DFT results

Mn₂Ta₃S₆ (C222₁)
functional: r2SCAN+rVV10
E_form: -1.15 eV/atom

Rb₄MgMoN₄ (I222)
functional: r²SCAN
E_form: -0.43 eV/atom

CdNiF6 (R-3)
functional: r2SCAN+rVV10
E_form: -2.06 eV/atom

NdYSeS₂ (Pnma)
functional: HSE06+D3
E_form: -2.41 eV/atom

SiTe₃ (Pnma)
functional: r2SCAN+rVV10
E_form: 0.01 eV/atom

SnSiSe4 (I-4)
functional: r2SCAN+rVV10
E_form: -0.45 eV/atom

Ca₇CuV₄O₁₂ (P3m1)
functional: HSE06
E_form: -2.64 eV/atom

CaAl2SiC3 (P63mc)
functional: r²SCAN
E_form: -0.25 eV/atom